Simulation summary

Task: estimate the r²SCAN+rVV10 result for tetragonal Zn2AuCo (space group P4/mmm, #123).
Answer: density of states within about 0.2 eV of the Fermi level 0.436 states/eV per atom, mean Fermi velocity 5.727 10⁵ m/s, spin polarisation near the Fermi level -34.02 % and largest spin moment on one atom 1.289 μB

Q: What does DFT-PBE give for tetragonal Zr2GaNaO6 (space group P4/mmm, #123)?
A: The density of states within about 0.2 eV of the Fermi level is 0.491 states/eV per atom.

Q: What does DFT (LDA) give for MoNiSi4 (space group R-3m) (at 2.5 GPa) (remark: doubtful)?
A: The density of states within about 0.2 eV of the Fermi level is 0.254 states/eV per atom.

Q: What does optB88-vdW give for cubic Zn3Mn (space group Pm-3m, #221)?
A: The density of states within about 0.2 eV of the Fermi level is 0.562 states/eV per atom, the mean Fermi velocity is 4.870 10⁵ m/s, the spin polarisation near the Fermi level is -21.42 % and the largest spin moment on one atom is 2.763 μB.
Measurements on Zn3Mn (α) find an ordered moment of 2.5 μB (for Mn, neutron diffraction).

Task: estimate the DFT (r2SCAN) result for tetragonal AgTi2 (space group I4/mmm, #139) (at a pressure of 4.5 GPa).
Answer: density of states within about 0.2 eV of the Fermi level 0.633 states/eV per atom and mean Fermi velocity 3.623 10⁵ m/s

Q: What does DFT (r2SCAN) give for tetragonal NiCoHfSi2 (space group I-4m2, #119) (+1.5% isotropic strain within the (100) plane)?
A: The density of states within about 0.2 eV of the Fermi level is 0.410 states/eV per atom, the spin polarisation near the Fermi level is 3.64 % and the largest spin moment on one atom is 0.850 μB.

Task: estimate the PBE+D3(BJ) result for WHfS2Te2 (space group P-6m2).
Answer: density of states within about 0.2 eV of the Fermi level 0.470 states/eV per atom

Q: What does revTPSS give for tetragonal InP (space group I4/mcm, #140)?
A: The density of states within about 0.2 eV of the Fermi level is 0.527 states/eV per atom.